Simulation summary

When the (10-11) surface of CeCu2Zn3 in P6/mmm (ending in Zn over Cu and, on the other side, ending in Cu over CeZn2) is calculated with r2SCAN, the mean surface energy is 1.40 J/m² and the mean tensile surface stress averaged over directions is 0.5 N/m.